First-principles data

According to r2SCAN with independent particles and HSE06's gap, hafnon (HfSiO4) (gap: HSE06, wavelength: 266, thickness: 500) has a spread in the absorption edge across light polarizations of 0.00 eV, an α at λ = 266 nm of 0.00 per μm, a photovoltaic efficiency limit for an absorber thickness of 500 nm of 0.0 %, an ion-clamped dielectric constant within the independent-particle approximation (IPA) of 3.46 and an Abbe's number of 62.3. Experimentally, HfSiO4 (phase not stated) has an electronic permittivity of 3.8.
According to r2SCAN with independent particles and HSE06's gap, Sr2TeF2 in P-3m1 (gap: HSE06, wavelength: 589, thickness: 500) has a spread in the absorption edge across light polarizations of 0.04 eV, an α at λ = 589 nm of 0.00 per μm, a photovoltaic efficiency limit for an absorber thickness of 500 nm of 1.9 % and an ion-clamped dielectric constant within the independent-particle approximation (IPA) of 3.78.